formula & system & functional & remark & result \\
\hline
a-Al2O3 substrate with 7.2 OH per nm² after the Ru(PhEt)(Et-chd) precursor has reacted with a surface O-H group to give bound O-Ru(PhEt)(Et-chd·H) & reaction Ru(PhEt)(Et-chd·H)* + H2 → RuH(PhEt)(Et-chd·H)* + H* (with that H on an atom that held the fragment), 1.11 nm² cell, gas at 10 Pa & transition-state theory on optB88-vdW//r2SCAN+rVV10 & not checked against measurements; a by-product's leaving isn't counted; a lower path may exist; a product has no bond to the surface, and might desorb; one patch of a glass that a learned potential made; other bonds change too; the adsorbed and transition states count from slightly different forms of the surface; the product can fall back, so it assumes a further step that takes 1 s; the reference surface relaxed to a lower form; the slab has a lower form; the surface rearranged as it relaxed; with estimated vibrations & log10(r_net / s⁻¹) per site at 150 °C, competing reactions neglected -5.5; log10(r_net / s⁻¹) per site at 250 °C, competing reactions neglected -3.7; log10(r_net / s⁻¹) per site at 350 °C, competing reactions neglected -2.6; log10(r_net / s⁻¹) per site at 450 °C, competing reactions neglected -3.1 \\
W (110), bare & reaction MoCl5 → MoCl4* + Cl* at a full inhibitor layer of pyridine (bound by pyridine → C5H4N* + ½ H2; 4.7 per nm²), 1.48 nm² cell, gas at 10 Pa & transition-state theory on rev-vdW-DF2//r2SCAN+rVV10 & not checked against measurements; each molecule is taken to wait as the bound ion; from a constrained structure, not a true saddle; the adsorbed precursor is ionized, so this holds only at about one per cell; the inhibitors move aside, over an unknown barrier; the product can fall back, so it assumes a further step that takes 1 s; the top may be a constrained point on the way into the layer; with estimated vibrations & log10(r_net / s⁻¹) per site at 250 °C, competing reactions neglected -5.6; log10(r_net / s⁻¹) per site at 400 °C, competing reactions neglected -5.1; log10(r_net / s⁻¹) per site at 550 °C, competing reactions neglected -6.6 \\
SiOCH model surface of methylated a-SiO2 (2.8 Si-CH3/nm², 1.4 OH/nm²) & reaction O-H* + Ru(chd)(CO)3 → O-Ru(CO)3(chd·H)* (Ru(chd)(CO)3 = tricarbonyl(1,3-cyclohexadiene)ruthenium) at a full inhibitor layer of butylphosphonic acid (bound by BuPO3H2 + OH* → PC4H10O3* + H2O; 0.7 per nm²), 1.45 nm² cell, gas at 10 Pa & transition-state theory on rev-vdW-DF2//r2SCAN+rVV10 & not checked against measurements; a higher saddle may lie on the way; an unconfirmed saddle; one patch of a glass that a learned potential made; the product can fall back, so it assumes a further step that takes 1 s; the slab may have a lower form; with estimated vibrations & log10(r_net / s⁻¹) per site at 150 °C, competing reactions neglected -38.3; log10(r_net / s⁻¹) per site at 250 °C, competing reactions neglected -34.0; log10(r_net / s⁻¹) per site at 350 °C, competing reactions neglected -31.0 \\
amorphous HfO2 surface bearing 6.7 OH groups per nm² & reaction HfCl4 → HfCl3* + Cl* at a full inhibitor layer of butanethiol (bound by BuSH + OH* → C4H9S* + H2O; 3.3 per nm²), less one molecule per cell,, 1.19 nm² cell, gas at 10 Pa & transition-state theory on ωB97M-V//r2SCAN+rVV10 & not checked against measurements; one patch of a glass that a learned potential made; the product can fall back, so it assumes a further step that takes 1 s; with estimated vibrations & log10(r_net / s⁻¹) per site at 150 °C, competing reactions neglected -5.5; log10(r_net / s⁻¹) per site at 250 °C, competing reactions neglected -4.5; log10(r_net / s⁻¹) per site at 350 °C, competing reactions neglected -3.8 \\
amorphous Si3N4 with surface densities of 4.3 NH2 and 4.3 NH per nm² & reaction [C7H5O2]* + Ru(EtCp)2 → EtCp* + [C7H5O2]Ru(EtCp) (Ru(EtCp)2 = bis(ethylcyclopentadienyl)ruthenium) at a full inhibitor layer of benzoic acid (bound by PhCOOH + NH2* → C7H5O2* + NH3; 4.3 per nm²), less one molecule per cell,, 1.16 nm² cell, gas at 10 Pa & transition-state theory on optB88-vdW//r2SCAN+rVV10 & not checked against measurements; from a constrained structure, not a true saddle; its edge-sharing tetrahedra may be unusually reactive; one patch of a glass that a learned potential made; the final products' energy is unknown; the slab has a lower form; with estimated vibrations & log10(r_net / s⁻¹) per site at 150 °C, competing reactions neglected -71.3; log10(r_net / s⁻¹) per site at 250 °C, competing reactions neglected -57.9; log10(r_net / s⁻¹) per site at 350 °C, competing reactions neglected -48.8 \\
bare Ru(0001) & reaction [C5H6O2]H* + Hf(NMe2)4 → [C5H6O2]Hf(NMe2)3* + HNMe2 (Hf(NMe2)4 = tetrakis(dimethylamido)hafnium) at a full inhibitor layer of acetylacetone (enol) (bound by Hacac → C5H7O2* + ½ H2; 2.5 per nm²), 1.57 nm² cell, gas at 10 Pa & transition-state theory on rev-vdW-DF2//r2SCAN+rVV10 & not checked against measurements; with estimated vibrations & log10(r_net / s⁻¹) per site at 150 °C, competing reactions neglected -4.3; log10(r_net / s⁻¹) per site at 250 °C, competing reactions neglected -4.8; log10(r_net / s⁻¹) per site at 350 °C, competing reactions neglected -5.1 \\
Mo (110), bare & reaction Mo(cht)(CO)3 → Mo(cht)(CO)3* (between the inhibitors; Mo(cht)(CO)3 = tricarbonyl(cycloheptatriene)molybdenum) at a full inhibitor layer of trimethoxy(propyl)silane (bound by Si(nPr)(OMe)3 → SiC5H13O2* + CH2O* + ½ H2; 2.0 per nm²), 1.54 nm² cell, gas at 10 Pa & transition-state theory on rev-vdW-DF2//r2SCAN+rVV10 & not checked against measurements; from a constrained structure, not a true saddle; the inhibitors move aside, over an unknown barrier; the top may be a constrained point on the way into the layer; with estimated vibrations & log10(r_net / s⁻¹) per site at 150 °C, competing reactions neglected -9.2; log10(r_net / s⁻¹) per site at 250 °C, competing reactions neglected -8.3; log10(r_net / s⁻¹) per site at 350 °C, competing reactions neglected -7.6 \\